First-principles data

Cs2Rb2AuI2Cl [P2/m]
functional: HSE
remark: doubtful: it includes the strain energy of another functional's geometry
energy of mixing from Rb4AuI2Cl and Cs4AuI2Cl in the P2/m structure: 9.472 meV/atom